Formula  System  Functional  Remark  C 1s core-level binding energy (CLBE, from the surface's pre-adsorption vacuum level, aligned to one measured peak) [eV]
dehydrated amorphous SiO$_2$ with strained, exposed Si sites and 1.4 free OH/nm²  C atom (in C4H10O3P; bonded to 2 H and 2 C; C-C 1.52 to 1.53 Å) of reacted BuPO3H2 (split into C4H10O3P (on Si) and H (on O)), adsorption density 0.69 nm⁻²  HSE06 ΔSCF on r2SCAN+rVV10 geometries  its lab check passed, but had no case like this; one small patch, and a learned potential made the glass; the surface is metastable, as it has a lower form; other products may be lower  290.92